Q: What does GGA-PBE give for a neutral aluminum-on-gallium antisite in AlGa2N3 (Imm2, #44) (30-atom supercell, elemental reference states) (remark: doubtful: it includes the strain energy of another functional's geometry)?
A: The formation enthalpy is -1.95 eV.